Calculated properties

According to RPBE on r²SCAN geometries, one impact of a neutral 25 eV Ar atom on Si(100)-(2×1), with one Cl on each dimer atom (incident along the normal, on a line that passes 1.91 Å from Si 1.2 Å below the top and 0.14 Å from Si 2.5 Å below the top, slab at 0 K, at the moment of the greatest force on the projectile) (remark: not checked against measurements; one trajectory, not a mean) has a potential energy (relative to the slab at rest and the projectile far away) of 14.48 eV.
According to PBEsol on r²SCAN geometries, one impact of a neutral 4 eV Xe atom on bare Pt(111) (incident at 45° from the normal, on a line that passes 0.44 Å from Pt at the top and 1.89 Å from Pt at the top, slab at 0 K, at the moment of the greatest force on the projectile) (remark: not checked against measurements; one trajectory, not a mean) has a potential energy (relative to the slab at rest and the projectile far away) of 0.93 eV.
According to RPBE on r²SCAN geometries, one impact of a neutral 8 eV He atom on bare W(100) slab (incident along the normal, on a line that passes 1.86 Å from W at the top and 1.99 Å from W at the top, slab at 0 K, at the moment of the greatest force on the projectile) (remark: not checked against measurements; one trajectory, not a mean) has a potential energy (relative to the slab at rest and the projectile far away) of 6.95 eV.
According to RPBE on r²SCAN geometries, one impact of a neutral 25 eV Ar atom on clean monoclinic HfO2(-111) surface (incident along the normal, on a line that passes 0.80 Å from O 1.2 Å below the top and 1.59 Å from Hf 1.2 Å below the top, slab at 0 K, at the moment of the greatest force on the projectile) (remark: not checked against measurements; one trajectory, not a mean) has a potential energy (relative to the slab at rest and the projectile far away) of 13.90 eV.